Simulation summary

r²SCAN+SOC gives the (010) surface plane of Mg-La-Pt-Ag compound Mg4La2PtAg (space group Amm2, no. 38) (4.4 Å film) a work function of 3.11 eV.
BEEF-vdW predicts that VRhMn2Se8 (space group P-1) has a magnetic moment of 0.53 μB per atom.
rev-vdW-DF2 predicts that the (110) surface plane of Zr-Cu-Ga compound ZrCu2Ga (space group Fm-3m, no. 225) (8.7 Å film) has a density of states within about 0.2 eV of the Fermi level of 0.451 states/eV per atom.
DFT (r2SCAN) predicts that Mo incorporated on the Nb sublattice (next to 2 As and 4 P) in TaNb3As2P2 (space group P1, no. 1) (1 in 9) has a substitution energy of 1.02 eV.
DFT (r2SCAN) gives the (10-10) surface plane of aluminum tin oxide (AlSnO3) (space group P-31m, no. 162) (8.6 Å film) a surface energy of 1.20 J/m².
DFT (r2SCAN) predicts that the (11-20) surface of V2CoNiSi2 (space group R-3m) (5.7 Å film) has a mean distance to the nearest neighbour of 2.293 Å, a distance between the film's outermost nuclei of 4.172 Å and a shortest distance between two atoms of 2.272 Å.
PET-OMat-S (machine-learned potential) predicts that the Pd-Ag-Zn-In compound PdAgZnIn (space group F-43m, no. 216) has a formation energy of -0.25 eV per atom.
hybrid DFT (HSE06) gives Cd incorporated on the Ag sublattice (site 1 of 2) in silver chromium titanium sulfide (AgCrTiS4) (space group P2/m, no. 10) (1 in 4) a computed widest gap near the Fermi level of 0.261 eV, a computed gap between filled and empty levels of 0.000 eV, a net spin moment of the cell of 13 μB and a largest spin moment on one atom of 2.942 μB.
PET-OMat-S (machine-learned potential) gives the K-Mg-Zn-Bi compound KMgZn3Bi3 (space group R3m, no. 160) (remark: doubtful: the cell and its end members may not have kept one structure) an energy of mixing from KMg4Bi3 and KZn4Bi3 in the R-3m structure of -6.218 meV/atom.
DFT (r2SCAN) predicts that Zr5SeS3 (space group Cm, no. 8) has a formation energy of -1.41 eV per atom.
DFT (r2SCAN) predicts that neutral B at an interstitial site in Hf-Ir-Zn compound Hf4Ir3Zn (space group I4/mmm, no. 139) (32-atom cell) has a density of states within about 0.4 eV of the Fermi level of 0.506 states/eV per atom.
r²SCAN+SOC predicts that Zn substituting for Au (next to 6 Bi and 2 Cu) in Au2Cu4Sn3Bi3 (space group P3m1) (1 in 6) has a density of states within about 0.4 eV of the Fermi level of 0.384 states/eV per atom.
DFT (r2SCAN) gives Mn incorporated on the Cr sublattice in chromium tantalum carbide (CrTaC2) (space group R-3m, no. 166) (14.3% Mn) a density of states within about 0.4 eV of the Fermi level of 0.334 states/eV per atom, a spin polarisation near the Fermi level of 22.49 %, a net spin moment of the cell of 15.85 μB and a largest spin moment on one atom of 2.718 μB.
PBEsol+D3 predicts that Si incorporated on the Ga sublattice (next to 3 As and 1 Sb) in Ga5Al2As3Sb4 (space group Imm2, no. 44) (1 in 10) has a computed gap between filled and empty levels of 0.000 eV.
DFT (r2SCAN) gives the La-Au-Bi compound LaAuBi (space group P63/mmc, no. 194) a lattice constant a of 4.785 Å and a lattice constant c of 17.34 Å.
r²SCAN+SOC predicts that Nb substituting for Ta in TaSn3SSe7 (space group P3m1) (1 in 4) (remark: doubtful: it includes the strain energy of another functional's geometry) has a substitution energy of -0.22 eV.
rev-vdW-DF2 predicts that a free-standing 2D crystal of hafnium zirconium titanium selenide (Hf2ZrTiSe8) (space group P2, no. 3) (2 layers) (remark: doubtful: the gap is so narrow that the bands may be crossed or inverted) has a computed band gap of 0.08 eV.
SevenNet-0 (machine-learned potential) predicts that nickel copper germanide (Ni2CuGe4) (space group R-3m, no. 166) has a formation energy of -0.18 eV per atom.
rVV10 predicts that vanadium incorporated on the Mn sublattice in manganese iodide (MnI4) (space group P-1, no. 2) (1 in 6) has a lattice constant a of 6.888 Å, a lattice constant b of 7.484 Å, a lattice constant c of 7.493 Å, a mean distance from the doped site to its 6 nearest neighbours of 2.748 Å and a change in volume per atom of 0.099 %.
PBEsol+SOC predicts that the (111) surface plane of fluorite-type NpH2 (5.9 Å film) (remark: not the ground state; doubtful: differences from other cells or methods may come from unequal k-meshes, smearings or other settings) has a surface energy of 1.14 J/m².
DFT (r2SCAN) gives Se incorporated on the O sublattice (site 2 of 3) in Bi2Ge2O7 (space group C2/m, no. 12) (1 in 21) a computed widest gap near the Fermi level of 2.380 eV and a computed gap between filled and empty levels of 2.380 eV.
OFR2 gives the (010) surface of HgZn2Se3 (space group Cc) (18.5 Å film) an electron affinity of 4.56 eV.
SevenNet-l3i5 (machine-learned potential) gives P incorporated on the Si sublattice in La4SiAs2Se (space group P2/m, no. 10) (1 in 4) a substitution energy of -2.29 eV.
DFT (PBEsol) gives Ga3Al3Sb2PAs3 (space group Cm, no. 8) a Vickers hardness (empirical estimate) of 5.755 GPa, a longitudinal speed of sound in a polycrystal of 5.096 km/s, a transverse speed of sound in a polycrystal of 2.905 km/s and an elastic Debye temperature of 332.4 K.